Simulation summary

orthorhombic NbTiSi4(110) surface (space group F222, #22), 6.2 Å film; LDA; DOS within ~0.2 eV of E_F: 0.675 states/eV per atom
LuY (space group R-3m), (10-10) surface, 4.0 Å film; PBE; DOS within ~0.2 eV of E_F: 2.365 states/eV per atom